RPBE + transition-state theory with r²SCAN vibrations gives Re2Al (#139) (0.2 at% Al above stoichiometry) (remark: the same calculation in r2SCAN missed its lab check on diffusion in compounds; a lower path may exist) an activation energy for net-transport (non-tracer) diffusion of Al in the basal plane at 300 °C of 3.28 eV, a log10 of the mass-transport (not tracer) diffusion coefficient of Al in cm²/s at 100 °C in the basal plane of -47.9, a log10 of the mass-transport (not tracer) diffusion coefficient of Al in cm²/s at 300 °C in the basal plane of -32.5 and a log10 of the mass-transport (not tracer) diffusion coefficient of Al in cm²/s at 400 °C in the basal plane of -28.2.
HSE06 on r²SCAN geometries predicts that an O atom (bonded to 1 Ga and 3 Zn; 2.88 Å from the defect) at an O vacancy holding one H (charge +1; as H on metal; the missing O was bonded to 1 Ga and 2 Zn; nearest metals Ga at 1.8 Å, Zn at 1.9 Å, Zn at 2.3 Å, Zn at 2.6 Å and Ga at 3.3 Å) in amorphous mixed oxide of indium, gallium and zinc in the atomic proportions 1:3:6 (remark: such values missed their lab check; a learned potential made the glass) has a ¹⁷O QCC (C_Q) of -2.29 MHz.
HSE06 at r²SCAN's lattice predicts that Mg on Si's site in beta-Si3N4 (P63/m) (charge -2, Cs symmetry, local vibrational mode: the 2nd highest of 3, mostly of atoms other than the defect's Mg) has a harmonic wavenumber of 1204 1/cm.
ωB97X-D3(BJ) predicts that gaseous Hdmamp (name: 1-dimethylamino-2-methyl-2-propanol) has a C-H bond length (min.) of 1.099 Å, a maximum C–H bond length of 1.111 Å, a C-N bond length (min.) of 1.456 Å, a maximum C–N bond length of 1.466 Å, a r_min(C–C bond) of 1.532 Å and a greatest internuclear distance between two C atoms bonded to each other of 1.541 Å.
rev-vdW-DF2 gives SiI3N(CH3)2 on the Si-terminated (110) surface of Mo5Si3 a change in zero-point energy upon adsorption of 0 eV, a total net Bader charge summed over the adsorbate atoms of -0.02 e, a ΔΦ (after minus before adsorption) at one adsorbate per 1.01 nm² of -0.76 eV and a highest adsorbate normal-mode frequency (harmonic approximation) of 3034 1/cm.
ωB97M-V//ωB97X-D3(BJ) gives gas-phase elimination of an atomic fluorine anion from FeF(CO)3⁻ to leave Fe(CO)3 (remark: not checked against measurements; spin-contaminated) a dissociation energy D_0 of 3.40 eV.
r²SCAN-D4//PBE0-D3(BJ) predicts that the gas-phase reaction Rh2Cl2(CO)4 → 2 RhCl(CO)2 (remark: not checked against measurements) has a ΔH_diss(298 K) of 229.4 kJ/mol.
r²SCAN+rVV10 predicts that polar o-ZrO2 with 6.25% of the cations replaced by Ge (uniform switching through the tetragonal structure, (001) film, ε_biax = -1%, one quasirandom Zr30Ge2O64 cell) has a mean distance moved by the anions relative to the cations of 0.501 Å and a path-averaged Z* per anion of -1.98 e.